Calculated properties

[r2SCAN ΔSCF on r2SCAN+rVV10 geometries] clean W(110) surface, C atom (bonded to 3 F and C) of intact adsorbed CF3COOH, adsorbate coverage of 0.88 per nm² (remark: not checked against measurements): C 1s CLS (reference: C bonded to 3 F and C in CF3COOH gas, adsorbate-free surface WF added) = -2.51 eV, initial-state component of the C 1s binding-energy shift with respect to C bonded to 3 F and another C in the free CF3COOH molecule (vacuum-referenced by adding the adsorbate-free surface's work function) = -0.17 eV, final-state part of ΔBE(C 1s) vs. C bonded to 3 F and C in CF3COOH(g) (work function Φ of the adsorbate-free surface added) = -2.34 eV
[DFT-r2SCAN] amorphous ternary oxide containing gallium and zinc in a mole ratio of 1 to 1, O atom (bonded to 1 Ga and 3 Zn; 3.28 Å from the defect) at an O vacancy holding one H (charge -1; as H on metal; the missing O was bonded to 1 Ga and 3 Zn; nearest metals Zn at 1.7 Å, Zn at 1.9 Å, Ga at 2.2 Å, Zn at 2.6 Å and Ga at 3.2 Å) (remark: not checked against measurements; a learned potential made the glass; metals trap two of the electrons; without the cell's charged background, about 0.2 eV higher per unit of positive charge; with the core hole its sign may differ): ΔEB(O 1s, initial state) with respect to the pristine-film O average = -0.66 eV, defect-induced initial-state shift in the O 1s binding energy of the same atom = -0.33 eV
[r2SCAN+rVV10] layered hexagonal (held flat) ZnO with Li on 16.7% of the cation sites and Al on 16.7% of the cation sites, stress-free, one quasi-random Zn32Li8Al8O48 cell (remark: not checked against measurements): lattice constant a = 3.393 Å, c = 4.277 Å
[DFT-HSE06] monoclinic HfO2 (P21/c), La on Hf's site next to Ta on Hf's site, charge +1, spin 1/2, about C1 symmetry, nucleus: Ta with 7 O at 1.89 to 2.23 Å, part of the defect, 3.91 Å from the atom with the most spin (remark: transition-metal guests' couplings missed their lab check; the isotropic part lacks core polarization; in a test radical the isotropic part was over 25% off the all-electron value): anisotropic hf constant b(¹⁸¹Ta) (defined by A∥ = a + 2b) = 0.10 MHz
[transition-state theory on ωB97M-V//r2SCAN+rVV10 with a CCSD(T) cluster correction] amorphous SiO2 with a free OH coverage of 1.4 per nm², ligand transfer O* + GeF4 → O-GeF3* + F*, which hands F to a top Si atom (originally bonded to 4 O), cell area 1.45 nm² (remark: not checked against measurements; a higher saddle may lie on the way; one patch of a glass that a learned potential made; the saddle covers only a later part of the step; the site is in a strained three-membered ring; the surface is metastable, as it has a lower form): log10 of the pseudo-first-order rate constant in s⁻¹ per free site, from the gas at 1 Torr and 150 °C = -1.7, log10 of the pseudo-first-order rate constant in s⁻¹ per free site, from the gas at 1 Torr and 250 °C = -1.3, log10 of the pseudo-first-order rate constant in s⁻¹ per free site, from the gas at 1 Torr and 350 °C = -0.9, log10 of the kinetic constant in s⁻¹ for the adsorbed molecule passing over the barrier at 150 °C = 4.5, log10 of the kinetic constant in s⁻¹ for the adsorbed molecule passing over the barrier at 250 °C = 6.0, log10 of the kinetic constant in s⁻¹ for the adsorbed molecule passing over the barrier at 350 °C = 7.0
[rev-vdW-DF2] step SiH2I2* → SiH2I* + I* on Cl-precovered CsCl-type RuSi(110) (Ru/Si termination, 7.2 Cl nm⁻²), A = 0.97 nm² (remark: this method missed its lab check on clean surfaces' barriers; the layer rearranges into a higher form than its reference, and a lower one may exist; the surface itself rearranges; only an estimate, as no saddle converged): reverse activation energy relative to the separately adsorbed products = 0.84 eV
[DFT-r2SCAN] La segregant at the coincidence interface between Cu(111) and β-Si3N4(0001), solute occupying an Cu site 0.3 Å from the interface plane, one per 0.50 nm², surface cells matched 9:1, rotated by 0°, Si3N4 strained -0.3% and -0.3% (remark: not checked against measurements; an idealized interface, with no sites tried inside the Si3N4; the solute relaxes over 1 Å off that site): impurity segregation energy with respect to the substitutional position in bulk Cu (negative = attractive) = -2.64 eV
[HSE06 ΔSCF on r2SCAN+rVV10 geometries] hydroxylated anatase TiO2(001), with 4.7 terminal OH per nm², surface Ti atom (bonded to 6 O; 1.5 Å below the adsorbate-free surface's top heavy atom) beside intact adsorbed Hf(OMe)4, coverage 0.78 per nm² (remark: its lab check passed, but had no case like this; the real surface's full reconstruction is left out; less sure for a transition metal in a compound): Ti 2p3/2 binding energy shift relative to the substrate peak = -0.10 eV
[r2SCAN ΔSCF] amorphous phase of In-Ga-Zn-O with 1:3:2 cation stoichiometry, In atom (with a share of the trapped electrons; neighbours O at 2.08, 2.16, 2.24 and 2.35 Å; nearest metal Ga at 2.70 Å; 2.13 Å from the defect) at an O vacancy with one H 3.8 Å away (charge -1; as H on metal; the missing O was bonded to 3 Ga; the metals nearest to the vacant site are Ga at 1.4 Å, In at 2.1 Å, Zn at 2.4 Å, Ga at 3.3 Å and Ga at 3.4 Å) (remark: not checked against measurements; a learned potential made the glass; metals trap two of the electrons, and in HSE06 such forms are almost never as stable as charge +1; without the cell's charged background, about 0.2 eV higher per unit of positive charge): In 3d XPS binding energy shift vs. the mean over In atoms in the defect-free film = -0.23 eV
[RPBE//rev-vdW-DF2] the reaction chd* → cyclo[CH2CHCHCHCHCH]* + H* on Rh(111) precovered with 1.3 hfac per nm², 1.57 nm² cell, chd: 1,3-cyclohexadiene, hfac: hexafluoroacetylacetonate: forward activation barrier from the adsorbed reactant = 0.30 eV
[LDA on r2SCAN+rVV10 geometries] a shorted capacitor of monoclinic (P21/c) HfO2 (001) between RuAl(110) electrodes, 8 cation planes thick, clamped to the polar phase's lattice, twofold axis a along the polar phase's long axis, CsCl-type RuAl strained to fit the film, abrupt single-domain model (remark: not checked against measurements): relative energy E_rel (reference: same electrode/film/electrode stack with a polar film) = -36 meV per formula unit, part of the energy relative to the polar capacitor that comes from the two interfaces and the field = 0.09 J m-2
[r2SCAN+rVV10] (La, N) co-substituted perovskite SrZrO3 (1 La on Sr sites and 1 N on O sites per 8 formula units), min-energy config. found, stress = 0, SG Pm (remark: not checked against measurements): maximum O displacement from the ideal position = 0.52 Å, maximum N displacement from the ideal position = 0.55 Å
[HSE06 on r2SCAN geometries] amorphous phase of In-Ga-Zn-O with 2:1:3 cation stoichiometry, Ga atom (bonded to 4 O; 2.90 Å from the defect) at an O vacancy holding two H (charge +2; as one H on metal and a hydroxyl; the missing O was bonded to 3 In and 1 Zn; nearest metals In at 2.1 Å, In at 2.1 Å, Zn at 2.5 Å, In at 2.6 Å and Zn at 3.2 Å) (remark: such values missed their lab check; a learned potential made the glass): ⁷¹Ga QCC (C_Q) = 16.6 MHz
[B3LYP-D4/C-PCM] intermediate of the aqueous Si(OSiH3)(OH)2-OSiH3 + OH⁻ reaction (Si–O cleavage, SiO2 cluster model), 2 further explicit waters, etchant at 1 mol/L, associative path; at this point: adduct: distance between the central Si and the leaving O = 1.769 Å
[DFT-HSE06] dangling bond of Si3≡Si• type near the Si(001)/HfO2 interface, 0.6 Å into the Si from interface 1, the upper (001) face of Si against HfO2, total charge 0, reaction: Si-H + HF → Si-F + H2 (remark: one path at one site in one model; an end point may not be fully relaxed; the path dips below its end; not checked against measurements): energy of the final state relative to the initial state = -0.38 eV
[ωB97M-V/SMD//B3LYP-D4] second transition state in the aqueous cleavage of the Hf-N bond of HfF3-NHHf(OH)3 (a cluster model of the oxidised surface of a nitride of Hf) by HF2⁻, 3 further explicit waters, etchant at 1 mol/L, a path on which the metal first binds the new group; at this point: Hf-F forms and H transfer: Wiberg bond order between the central Hf and the leaving N = 0.49, partial charge on the central Hf from IAO population analysis = 1.85 e, leaving N atom charge (IAO) = -1.00 e, Wiberg index for the partially formed Hf-F bond = 0.09
[HSE06 on r2SCAN geometries] amorphous ternary oxide containing indium and zinc in a mole ratio of 2 to 1, O atom (bonded to 1 In and 2 Zn; 1.97 Å from the defect) at interstitial H (charge +1; as a hydroxyl; nearest metals Zn at 2.4 Å, In at 2.5 Å, Zn at 2.5 Å, In at 2.9 Å and Zn at 3.1 Å) (remark: such values missed their lab check; a learned potential made the glass): electric quadrupole coupling constant C_Q of the O-17 nucleus = 4.39 MHz
[HSE06 + transition-state theory with r2SCAN prefactors] interstitial Cl in amorphous In-Ga-Zn oxide (In:Ga:Zn = 2:1:1), mean over sites (remark: a learned potential made the glass; not checked against measurements; a lower hop is often missed; one hop doesn't show how mobile it is): log10 k_hop for Cl relocating by its lowest-barrier hop, k in s⁻¹, q = -1, 100 °C = -8.7, log10 k_hop for Cl relocating by its lowest-barrier hop, k in s⁻¹, q = -1, 250 °C = -2.3, log10 k_hop for Cl relocating by its lowest-barrier hop, k in s⁻¹, q = -1, 400 °C = 1.2
[r2SCAN+rVV10] α-AlF3(11-20), reaction Al(C2H5)2* + F* + C2H6(g) → Al(C2H5)3* + HF(g) at a top Al atom (originally bonded to 5 F), 1.39 nm² cell (remark: not checked against measurements; a state may be metastable): energy change on ligand uptake = 2.71 eV
[CCSD(T)//ωB97X-D3(BJ)] dissociative attachment process e + NbF4(NCO) → F + NbF3(NCO)⁻ in the gas phase (remark: not checked against measurements; a ground state's spin is unsure): thermodynamic energy threshold E_thr at 0 K = 3.39 eV
[r2SCAN ΔSCF on r2SCAN+rVV10 geometries] F/AlN(0001) at θ = 0.75 F per surface Al, surface Al atom (bonded to 3 N, and to Cl of the adsorbate; 1.8 Å below the adsorbate-free surface's top heavy atom) beside intact adsorbed SiMe3Cl, adsorbate coverage of 1.00 per nm² (remark: its lab check passed, but had no case like this; the slab has an unscreened polarization field; the slab's own field lowers the top's lines by roughly 0.55 eV against the substrate's; at best metastable, as a reacted form is lower; a bond of the surface opens): Al 2p3/2 binding energy shift relative to the substrate peak = 0.48 eV, initial-state component of the Al 2p3/2 binding energy shift with respect to the substrate line = 0.40 eV
[rev-vdW-DF2] β-Si3N4(0001) with 6.0 NH2 and 6.0 NH per nm², band of the rock of NH2 bonded to Hf (one mode per cell) at the reacting site after the step N-Hf(NH2)(NEtMe)2* + NH3 → N-Hf(NH2)2(NEtMe)* + HNEtMe (earlier: Hf(NEtMe)4 binds at N-H and loses NEtMe as HNEtMe, then NH3 replaces the grafted group's NEtMe with NH2, releasing HNEtMe), 1.5 nm² cell (remark: not checked against measurements; the product may have lower forms; less sure, as it couples to atoms that were held): IR intensity per cell with the field normal to the surface = 1.3 km/mol
[ωB97X-D3(BJ)] intermediate of the gas-phase ligand exchange Co(Me-amd)2 + AlCl3 → Co(Me-amd)Cl + Al(Me-amd)Cl2, quartet, with both the old and the new bonds; Me-amd: N,N'-dimethylacetamidinate: entropy change from the isolated reactants at 298 K and 1 bar = -196.2 J/(mol K), Co···Cl separation in the additional bonding contact between the reactants = 2.52 Å, order of the additional cobalt-chlorine bond between the two reacting species from Mayer analysis = 0.33, total Hirshfeld charge of the reactant 1 fragment = 0.13 e, α minus β electron population on the first reactant's atoms = 2.92
[DFT-r2SCAN] 4H-SiC (P63mc), Si on C's site next to interstitial O, on the hexagonal site of C, net spin 1 μB at charge -1 and 0 μB at charge -2 (remark: one charge is never the lowest (negative U); such values missed their lab check): PL FWHM (0 K, hole capture, initial charge -2) = 0.39 eV